[HSE06] Sc2ZrCoCu2Al3 in Amm2, (010) surface, 22.6 Å film: WF = 3.3 eV
[PBEsol] Al4GaIn3As8 in Pm, neutral vacancy on the aluminum sublattice (V_Al) (site 1 of 4), 32-atom cell (remark: doubtful: the moment doesn't fit the electron count, so bands are partly filled on this k-mesh): net spin magnetization integrated over the cell = 0.761 μB, largest local magnetic moment (spin contribution) = 0.106 μB
[evGW0@r2SCAN] Pt2HfS6 in R-3, 2D slab, 1 layer: computed direct band gap = 3.353 eV
[r2SCAN+rVV10] CuCo2Sc4 in R-3m, (0001) surface plane, 21.1 Å film: computed band gap = 0.0 eV
[r²SCAN] Cd5HgS3Te2Se in Cm: atomic volume = 29 Å3/atom
[PBEsol+DMFT] TiWCo8Al2 in P3m1, neutral Ti-on-Co antisite (site 2 of 4), 36-atom cell: highest long-lived on-site d-electron moment in the paramagnetic (PM) phase = 0.501 μB, maximum short-time (τ = 0) d-shell moment = 1.617 μB
[r²SCAN] YGe2TaO8 in I-4, neutral O vacancy (site 1 of 2), 24-atom cell, from the pure elements: defect formation energy = 4.0 eV
[HSE06] Hf2InC in R3m: density of states within about 0.4 eV of the Fermi energy = 0.219 states/eV per atom
[PBEsol] AlPTe2Se2 in P1: bulk modulus K = 21 GPa
[vdW-DF3-opt2] NbZrSe4, bismuth-for-zirconium substitution (Bi_Zr) in a sheet, 1 in 6: WF = 5.5 eV
[r²SCAN] Sc2KRbAs2O in I4mm, (100) surface plane, 10.8 Å film: WF = 2.5 eV
[vdW-DF-cx] orthorhombic magnesium silicon nitride in Pna2_1, fluorine-for-nitrogen substitution (F_N) (site 2 of 2), 1 in 16 (remark: doubtful: it includes the strain energy of another functional's geometry): energy of substitution = 0.9 eV
[LDA] ZnCu2Au, (110)-oriented slab, about 9 Å thick ({101} on the underlying tetragonal axes): WF = 5.2 eV
[r2SCAN+SOC] Pt3YAs in I4mm: formation energy per atom = -0.9 eV atom⁻¹
[r²SCAN] FeIr4 in C2/m, Cu substituting for Fe, 1 in 6: density of states within about 0.4 eV of the Fermi energy = 0.779 states/eV per atom, degree of spin polarisation around E_F = 0.55 %, net spin magnetization integrated over the cell = 3.3 μB, largest local magnetic moment (spin contribution) = 3.214 μB
[optB86b-vdW+U] CrFrSe2 in R-3m: magnetic moment per atom = 0.8 μ_B/atom
[HSE06] Pt4Ru4Mo4WTa3 in Immm: density of states within about 0.4 eV of the Fermi energy = 0.525 states/eV per atom, enthalpy of mixing ΔH_mix from the Pmmm end members WMoRuPt and TaMoRuPt = -6.711 meV per atom
[HSE06] FeSrO6I in P312, (11-20) surface plane, 10.4 Å film (remark: not the ground state): VBM depth below vacuum = 7.3 eV
[HSE06] Cr3Si-type Nb3Si, palladium-for-silicon substitution (Pd_Si), 1 in 8: density of states within about 0.4 eV of the Fermi energy = 0.785 states/eV per atom
[r2SCAN+rVV10] Ru2Ba3LiO9 in P-3m1, neutral vacancy on the oxygen sublattice (V_O) (next to 1 Ru), 30-atom cell, from the pure elements: defect formation energy = 3.0 eV
[r²SCAN] ReRb2FCl5 in I4mm, sulfur-for-chlorine substitution (S_Cl) (site 1 of 2), 1 in 20: net spin magnetization integrated over the cell = 9 μB, largest local magnetic moment (spin contribution) = 1.615 μB
[r²SCAN] InCo2Hf2 in P4/mbm, (100) surface plane, 10.6 Å film: E_surf = 1.9 J/m2
[PBEsol] CuCoRu2 in P-6m2, neutral copper on the cobalt site (Cu_Co), 36-atom cell, from the pure elements: defect formation energy = 0.9 eV
[HSE06] Al3Ga2P5 in R3m, (11-20) surface plane, 3.9 Å film: E_surf = 0.7 J/m2
[r²SCAN] Ni3VSe4 in P-43m: lattice parameter a = 5.398 Å
[r²SCAN] Co6Ti5Sc in Immm: lattice parameter a = 4.260 Å, unit-cell edge length b = 6.036 Å, c-axis length = 12.78 Å
[vdW-DF] AlCu2Ni in I-4m2, neutral aluminum on the nickel site (Al_Ni), 32-atom cell: density of states within about 0.4 eV of the Fermi energy = 0.394 states/eV per atom
[PBEsol] In2GaAl3As6 in P1, Tl substituting for Ga, 1 in 4: energy of substitution = 1.0 eV
[HISS] AlCu3S4 in I-42m, neutral aluminum on the copper site (Al_Cu) (site 1 of 2), 40-atom cell: density of states within about 0.4 eV of the Fermi energy = 0.455 states/eV per atom
[mBEEF] wurtzite cadmium(II) selenide: computed band gap = 1.3 eV; vs experiment: band gap 1.74 eV (hexagonal)
[TM] Ir2CaGe2 in I4/mmm: density of states within about 0.4 eV of the Fermi energy = 0.303 states/eV per atom
[MACE-MPA-0 (machine-learned potential)] NiIrY2 in Amm2: bulk modulus K = 93 GPa